Calculated properties

| formula | space group | case | theory | remark | result |
|---|---|---|---|---|---|
| germanium-I | - | titanium on a lattice site, N↑ − N↓ equivalent to 0 μB at q = 0 and 1 μB at q = -1 | DD-r2SCAN | such barriers missed their lab check, and real ones can be far lower | classical capture barrier from the configuration-coordinate curves (electron capture at charge 0) 0.58 eV; Marcus capture barrier (electron capture at charge 0) 0.52 eV; classical capture barrier from the configuration-coordinate curves (hole capture at charge -1) 1.27 eV; Marcus capture barrier (hole capture at charge -1) 1.34 eV |
| m-hafnium(IV) oxide | - | beryllium at the hafnium position, total magnetization (μB): 0 for q = 0, 1 for q = -1, metastable minimum for q = -1 | HISS | it has rearranged away from the named sites; the same atoms are lower as another defect; a lower electronic state was found; one charge is never the lowest (negative U); the carrier changes its orbital on the way; one vibration describes it poorly; from an extrapolated curve; such barriers missed their lab check, and real ones can be far lower | classical capture barrier from the configuration-coordinate curves (electron capture at charge 0) 0.04 eV |
| hexagonal lanthanum sesquioxide | P$\bar{3}$m1 | oxygen vacancy, O site surrounded by 6 La atoms averaging 2.73 Å away, m$_{tot}$(q = 0) = 0 μB, m$_{tot}$(q = -1) = 1 μB | DD-r2SCAN | one charge is never the lowest (negative U); from an extrapolated curve; such barriers missed their lab check, and real ones can be far lower | classical capture barrier from the configuration-coordinate curves (electron capture at charge 0) 0.06 eV; Marcus capture barrier (electron capture at charge 0) 0.07 eV |
| beta-trisilicon tetranitride | P6$_{3}$/m | iron in an interstitial position, N↑ − N↓ equivalent to 4 μB at q = +2 and 3 μB at q = +1 | DD-r2SCAN | such barriers missed their lab check, and real ones can be far lower | classical capture barrier from the configuration-coordinate curves (hole capture at charge +1) 0.86 eV; Marcus capture barrier (hole capture at charge +1) 0.87 eV |
| beta-gallium sesquioxide | C2/m | nitrogen at the oxygen position, O site surrounded by 3 Ga atoms averaging 1.91 Å away, m$_{tot}$(q = +4) = 1 μB, m$_{tot}$(q = +3) = 0 μB | r2SCAN | it has rearranged away from the named sites; the same atoms are lower as another defect; one charge is never the lowest (negative U); the spin is unsure; the host also self-traps holes; such barriers missed their lab check, and real ones can be far lower | classical capture barrier from the configuration-coordinate curves (hole capture at charge +3) 0.32 eV |
| indium gallium zinc oxide | P2/m | nitrogen in an interstitial position, cation-ordered structure, total magnetic moment 1 μB for q = +2 and 2 μB for q = +1, metastable configuration at q = +2 | DD-r2SCAN | one charge is never the lowest (negative U); such barriers missed their lab check, and real ones can be far lower | classical capture barrier from the configuration-coordinate curves (electron capture at charge +2) 0.60 eV |
| diamond cubic elemental silicon | Fd$\bar{3}$m | monovacancy paired with arsenic on a lattice site, N↑ − N↓ equivalent to 1 μB at q = 0 and 0 μB at q = -1 | r2SCAN | the spin is unsure; a lower electronic state was found; such barriers missed their lab check, and real ones can be far lower | classical capture barrier from the configuration-coordinate curves (electron capture at charge 0) 0.01 eV; Marcus capture barrier (electron capture at charge 0) 0.00 eV |
| zinc-blende Si$_{0.5}$Ge$_{0.5}$ | - | germanium self-interstitial, ordered compound, not a random alloy, M$_{tot}$(q = +2) = 0 μB, M$_{tot}$(q = +1) = 1 μB | DD-r2SCAN | one charge is never the lowest (negative U); from an extrapolated curve; such barriers missed their lab check, and real ones can be far lower | classical capture barrier from the configuration-coordinate curves (electron capture at charge +2) 0.35 eV |
| α-quartz SiO2 | P3221 | Cr on Si's site, net spin 3 μB at charge -1 and 4 μB at charge -2, in a metastable form at charge -2 | HISS | such barriers missed their lab check, and real ones can be far lower | classical capture barrier from the configuration-coordinate curves (electron capture at charge -1) 0.03 eV; Marcus capture barrier (electron capture at charge -1) 0.03 eV |
| alpha-aluminum(III) oxide | R$\bar{3}$c | gallium at the aluminum position, N↑ − N↓ equivalent to 0 μB at q = 0 and 1 μB at q = -1 | HSE06 | one charge is never the lowest (negative U); from an extrapolated curve; such barriers missed their lab check, and real ones can be far lower | classical capture barrier from the configuration-coordinate curves (electron capture at charge 0) 0.31 eV; Marcus capture barrier (electron capture at charge 0) 0.32 eV |
| 3C-SiC | F-43m | Ni on Si's site, net spin 2 μB at charge 0 and 3 μB at charge -1 | DD-r2SCAN | from an extrapolated curve; such barriers missed their lab check, and real ones can be far lower | classical capture barrier from the configuration-coordinate curves (hole capture at charge -1) 0.66 eV |
| wurtzite aluminium nitride | - | nitrogen vacancy, N↑ − N↓ equivalent to 1 μB at q = +2 and 0 μB at q = +1 | HSE06 | such barriers missed their lab check, and real ones can be far lower | classical capture barrier from the configuration-coordinate curves (hole capture at charge +1) 0.00 eV; Marcus capture barrier (hole capture at charge +1) 0.01 eV |